First-principles data

| compound | symmetry | system | theory | remark | result |
|---|---|---|---|---|---|
| Ca$_{2}$PtSnO$_{6}$ | P2$_{1}$/c, monoclinic | vacancy on the Sn sublattice (V$_{\mathrm{Sn}}$) | HSE06 | further charges may be stable | (2−/3−) level relative to the valence band maximum 0.91 eV; (2−/3−) level's depth below the conduction band minimum 1.84 eV; (3−/4−) level relative to the valence band maximum 1.29 eV; (3−/4−) level's depth below the conduction band minimum 1.46 eV |
| K$_{2}$AgSb | Cmcm, orthorhombic | Te atom occupying a Sb lattice site (Te$_{\mathrm{Sb}}$) | HSE06 | - | (+/0) level relative to the valence band maximum 1.64 eV; (+/0) level's depth below the conduction band minimum 0.05 eV |
| wurtzite boron phosphide | - | P-on-B antisite (P$_{\mathrm{B}}$) | r2SCAN with HSE06 band edges | - | (2+/+) level relative to the valence band maximum 0.81 eV; (2+/+) level's depth below the conduction band minimum 0.90 eV; (+/0) level relative to the valence band maximum 1.41 eV; (+/0) level's depth below the conduction band minimum 0.30 eV |
| SrLaInO$_{4}$ | Pca2$_{1}$, orthorhombic | Zr atom occupying a La lattice site (Zr$_{\mathrm{La}}$) | r2SCAN with HSE06 band edges | - | (+/−) level relative to the valence band maximum 4.00 eV; (+/−) level's depth below the conduction band minimum 0.31 eV |
| Ba$_{2}$TeSe$_{2}$ | I4/mmm, tetragonal | H interstitial (H$_{\mathrm{i}}$) | r2SCAN+rVV10 with HSE06 band edges | - | (+/0) level relative to the valence band maximum 1.11 eV; (+/0) level's depth below the conduction band minimum 0.86 eV |
| Ag2ZnGeSe4 | I-4 | Tm on Ag's site, site 2c at 0 0.5 0.25 | r2SCAN with HSE06 band edges | further charges may be stable; 4f levels left out | (2+/0) level relative to the valence band maximum 1.04 eV; (2+/0) level's depth below the conduction band minimum 0.22 eV |
| CaHfTi$_{2}$O$_{7}$ | P$\bar{1}$, triclinic | Co atom occupying a Hf lattice site (Co$_{\mathrm{Hf}}$), crystallographic site 2i, (x, y, z) = (0.5, 0.76, 0.97) | r2SCAN with HSE06 band edges | further charges may be stable | (−/2−) level relative to the valence band maximum 2.18 eV; (−/2−) level's depth below the conduction band minimum 2.46 eV |
| ordered Mg$_{0.25}$Hg$_{0.25}$Zn$_{0.5}$S | I$\bar{4}$2m, tetragonal | Al atom occupying a Mg lattice site (Al$_{\mathrm{Mg}}$) | HSE06 | - | (+/0) level relative to the valence band maximum 2.65 eV; (+/0) level's depth below the conduction band minimum 0.03 eV |
| α-quartz silica | P3$_{2}$21, trigonal | Hf–K complex (Hf$_{\mathrm{Si}}$–K$_{\mathrm{i}}$) | HSE06 | the host may rearrange around Hf_Si–K_i(-1) | (+/−) level relative to the valence band maximum 6.35 eV; (+/−) level's depth below the conduction band minimum 1.43 eV |
| pyrochlore Sc2Si2O7 | Fd-3m | Zr on Sc's site | HSE06 | - | (+/0) level relative to the valence band maximum 4.73 eV; (+/0) level's depth below the conduction band minimum 0.94 eV; (0/−) level relative to the valence band maximum 5.07 eV; (0/−) level's depth below the conduction band minimum 0.61 eV |
| lithium calcium germanate (Li$_{2}$CaGeO$_{4}$) | I$\bar{4}$2m, tetragonal | Mg atom occupying a Li lattice site (Mg$_{\mathrm{Li}}$) | r2SCAN with HSE06 band edges | - | (+/−) level relative to the valence band maximum 5.35 eV; (+/−) level's depth below the conduction band minimum 0.83 eV |
| Pr5Si2O8(SeO3)3F | P-1 | Mg on Pr's site, site 2i at 0.31 0.92 0.14 | r2SCAN with HSE06 band edges | 4f levels left out | (0/−) level relative to the valence band maximum 1.39 eV; (0/−) level's depth below the conduction band minimum 4.19 eV |
| monoclinic hafnium oxide | P2$_{1}$/c, monoclinic | Y–vacancy complex (Y$_{\mathrm{Hf}}$–V$_{\mathrm{O}}$) | PBE0 | at or just beyond a band edge in HSE06 | (2−/3−) level relative to the valence band maximum 6.21 eV; (2−/3−) level's depth below the conduction band minimum 0.24 eV |
| In4Se3 | Pnnm | As on Se's site, site 4g at 0.35 0.1 0 | HSE06 | - | (0/−) level relative to the valence band maximum 0.00 eV; (0/−) level's depth below the conduction band minimum 0.60 eV |
| 2H-barium nickelate | - | Co atom occupying a Ni lattice site (Co$_{\mathrm{Ni}}$) | r2SCAN with HSE06 band edges | - | (+/0) level relative to the valence band maximum 1.32 eV; (+/0) level's depth below the conduction band minimum 1.93 eV; (0/−) level relative to the valence band maximum 2.14 eV; (0/−) level's depth below the conduction band minimum 1.11 eV |
| zinc-blende indium phosphide | - | P–P complex (P$_{\mathrm{In}}$–P$_{\mathrm{In}}$) | HSE06 | at or just beyond a band edge in HSE06 | (3+/2+) level relative to the valence band maximum -0.04 eV; (3+/2+) level's depth below the conduction band minimum 1.40 eV |